Calculated properties

Crystal	System	Functional	Remark	Result
InGaZnO4 in a low-density amorphous state at 5.53 g/cm³	Ga atom (neighbours O at 1.86, 1.91, 2.02 and 2.05 Å; H at 1.72 Å; nearest metal Zn at 2.63 Å; 1.72 Å from the defect) at an O vacancy holding one H (charge +1; as H on metal; the missing O was bonded to 1 Ga and 3 Zn; nearest metals Ga at 1.9 Å, Zn at 2.1 Å, Zn at 2.7 Å, Zn at 3.3 Å and Zn at 3.4 Å)	DFT (r2SCAN)	such values missed their lab check; a learned potential made the glass	gallium-71 quadrupolar coupling C_Q -20.3 MHz; quadrupole asymmetry parameter η 0.37
amorphous In-Ga-Zn oxide (In:Ga:Zn = 1:4:1)	Ga atom (neighbours O at 1.90, 1.90 and 1.91 Å; H at 1.56 Å; nearest metal Ga at 2.92 Å; 1.56 Å from the defect) at an O vacancy holding one H (charge -1; as H on metal; the missing O was bonded to 1 In and 2 Ga; nearest metals Ga at 1.4 Å, In at 1.9 Å, Ga at 2.1 Å, In at 3.4 Å and Ga at 3.5 Å)	HSE06 on r2SCAN geometries	such values missed their lab check; a learned potential made the glass; metals trap two of the electrons, and in HSE06 such forms are almost never as stable as charge +1	gallium-71 quadrupolar coupling C_Q 39.6 MHz; quadrupole asymmetry parameter η 0.55
a-In–Ga–Zn–O with cation ratio In:Ga:Zn = 1:1:4	Ga atom (bonded to 4 O at 1.82 to 1.87 Å), melt-quench model no. 1, without defects	r2SCAN with semicore states	such values missed their lab check; a learned potential made the glass	gallium-71 quadrupolar coupling C_Q -10.1 MHz
amorphous gallium zinc oxide with an atomic Ga:Zn ratio of 2:1	Ga atom (bonded to 4 O at 1.82 to 1.87 Å), melt-quench model no. 2, without defects	r2SCAN with semicore states	such values missed their lab check; a learned potential made the glass	gallium-71 quadrupolar coupling C_Q -18.3 MHz
amorphous gallium zinc oxide with an atomic Ga:Zn ratio of 5:1	Ga atom (bonded to 5 O; to 4 O without the defect; 2.56 Å from the defect) at interstitial H (charge -1; as a hydroxyl; nearest metals Ga at 2.6 Å, Zn at 2.7 Å, Ga at 3.1 Å, Ga at 3.2 Å and Ga at 3.3 Å)	HSE06 on r2SCAN geometries	such values missed their lab check; a learned potential made the glass; metals trap two of the electrons, and in HSE06 such forms are almost never as stable as charge +1; includes a lasting rearrangement of the glass	gallium-71 quadrupolar coupling C_Q 9.4 MHz
amorphous In-Ga-Zn oxide (In:Ga:Zn = 2:1:1)	Ga atom (bonded to 5 O; 3.93 Å from the defect) at interstitial H (charge +1; as a hydroxyl; nearest metals Zn at 2.3 Å, Zn at 2.3 Å, In at 2.6 Å, Ga at 2.8 Å and In at 3.0 Å)	DFT (r2SCAN)	such values missed their lab check; a learned potential made the glass	gallium-71 quadrupolar coupling C_Q 11.9 MHz; quadrupole asymmetry parameter η 0.13
amorphous In-Ga-Zn oxide (In:Ga:Zn = 3:1:2)	Ga atom (bonded to 4 O; 3.74 Å from the defect) at an O vacancy (charge +2; the missing O was bonded to 1 In and 3 Zn; nearest metals Zn at 2.2 Å, In at 2.3 Å, Zn at 2.5 Å, Zn at 2.5 Å and Zn at 3.4 Å)	HSE06 on r2SCAN geometries	such values missed their lab check; a learned potential made the glass	gallium-71 quadrupolar coupling C_Q 17.2 MHz
amorphous Ga2O3 (a-Ga2O3)	Ga atom (bonded to 6 O; to 5 O without the defect; 3.77 Å from the defect) at an O vacancy holding one H (charge +1; as H on metal; the missing O was bonded to 3 Ga; nearest metals Ga at 1.9 Å, Ga at 2.2 Å, Ga at 2.3 Å, Ga at 3.3 Å and Ga at 3.7 Å)	DFT (r2SCAN)	such values missed their lab check; a learned potential made the glass	gallium-71 quadrupolar coupling C_Q 28.1 MHz; quadrupole asymmetry parameter η 0.11
a-In–Ga–Zn–O with cation ratio In:Ga:Zn = 1:3:2	Ga atom (bonded to 5 O at 1.85 to 2.07 Å), melt-quench model no. 7, without defects	HSE06 on r2SCAN geometries	such values missed their lab check; a learned potential made the glass	gallium-71 quadrupolar coupling C_Q 5.7 MHz
amorphous indium gallium oxide with an atomic In:Ga ratio of 1:5	Ga atom (bonded to 4 O; 3.68 Å from the defect) at interstitial H (charge -1; as a hydroxyl; nearest metals Ga at 2.4 Å, Ga at 2.7 Å, In at 2.7 Å, Ga at 2.9 Å and Ga at 3.6 Å)	HSE06 on r2SCAN geometries	such values missed their lab check; a learned potential made the glass; metals trap two of the electrons, and in HSE06 such forms are almost never as stable as charge +1; includes a lasting rearrangement of the glass	gallium-71 quadrupolar coupling C_Q 16.2 MHz
amorphous In-Ga-Zn oxide (In:Ga:Zn = 2:3:1)	Ga atom (with a share of the trapped electrons; neighbours O at 1.84, 1.87 and 2.29 Å; nearest metal Ga at 2.48 Å; 1.45 Å from the defect) at an O vacancy (charge 0; the missing O was bonded to 1 In and 2 Ga; nearest metals Ga at 1.4 Å, Ga at 1.7 Å, In at 2.3 Å, Ga at 3.5 Å and Zn at 3.6 Å)	HSE06 on r2SCAN geometries	such values missed their lab check; a learned potential made the glass	gallium-71 quadrupolar coupling C_Q 41.4 MHz; quadrupole asymmetry parameter η 0.43
amorphous indium gallium oxide with an atomic In:Ga ratio of 1:1	Ga atom (bonded to 4 O; 3.24 Å from the defect) at interstitial H (charge -1; as H on metal; nearest metals Ga at 1.6 Å, Ga at 2.5 Å, Ga at 2.5 Å, In at 2.9 Å and Ga at 3.2 Å)	LAK on r2SCAN geometries	such values missed their lab check; a learned potential made the glass; usually not the lowest form at this charge; the sign means little, as η is near 1	gallium-71 quadrupolar coupling C_Q 30.9 MHz
a-In–Ga–Zn–O with cation ratio In:Ga:Zn = 1:2:1	Ga atom (neighbours O at 1.86, 1.90 and 1.98 Å; H at 1.55 Å; nearest metal Zn at 2.86 Å; 1.55 Å from the defect) at an O vacancy holding one H (charge -1; as H on metal; the missing O was bonded to 3 Ga; nearest metals In at 1.6 Å, Zn at 1.7 Å, In at 2.6 Å, Ga at 2.7 Å and Zn at 3.9 Å)	DFT (r2SCAN)	such values missed their lab check; a learned potential made the glass; metals trap two of the electrons, and in HSE06 such forms are almost never as stable as charge +1	gallium-71 quadrupolar coupling C_Q -34.2 MHz; quadrupole asymmetry parameter η 0.31
amorphous gallium zinc oxide with an atomic Ga:Zn ratio of 1:1	Ga atom (bonded to 4 O; 1.79 Å from the defect) at an O vacancy (charge +2; the missing O was bonded to 1 Ga and 2 Zn; nearest metals Ga at 1.8 Å, Zn at 2.1 Å, Zn at 2.2 Å, Ga at 3.2 Å and Zn at 3.5 Å)	DFT (r2SCAN)	such values missed their lab check; a learned potential made the glass; the sign means little, as η is near 1	gallium-71 quadrupolar coupling C_Q 28.7 MHz; quadrupole asymmetry parameter η 0.97
a-In–Ga–Zn–O with cation ratio In:Ga:Zn = 1:3:6	Ga atom (bonded to 5 O; 3.73 Å from the defect) at an O vacancy holding one H (charge -1; as H on metal; the missing O was bonded to 2 Ga and 2 Zn; nearest metals Ga at 1.3 Å, Zn at 1.8 Å, Zn at 2.0 Å, Zn at 3.1 Å and Ga at 3.6 Å)	HSE06 on r2SCAN geometries	such values missed their lab check; a learned potential made the glass; metals trap two of the electrons, and in HSE06 such forms are almost never as stable as charge +1; includes a lasting rearrangement of the glass	gallium-71 quadrupolar coupling C_Q 8.6 MHz
a-In–Ga–Zn–O with cation ratio In:Ga:Zn = 4:2:3	Ga atom (bonded to 4 O; 3.96 Å from the defect) at interstitial H (charge +1; as a hydroxyl; nearest metals Zn at 2.5 Å, Zn at 2.7 Å, Zn at 2.8 Å, In at 2.9 Å and Ga at 3.6 Å)	LAK on r2SCAN geometries	such values missed their lab check; a learned potential made the glass	gallium-71 quadrupolar coupling C_Q -19.7 MHz
a-In–Ga–Zn–O with cation ratio In:Ga:Zn = 3:1:1	Ga atom (with a share of the trapped electrons; neighbours O at 1.87, 1.87 and 1.92 Å; nearest metal Zn at 2.33 Å; 3.32 Å from the defect) at interstitial H (charge -1; as a hydroxyl; nearest metals In at 2.6 Å, In at 2.6 Å, In at 3.2 Å, Ga at 3.3 Å and Zn at 3.7 Å)	LAK on r2SCAN geometries	such values missed their lab check; a learned potential made the glass; metals trap two of the electrons, and in HSE06 such forms are almost never as stable as charge +1	gallium-71 quadrupolar coupling C_Q -26.5 MHz; quadrupole asymmetry parameter η 0.41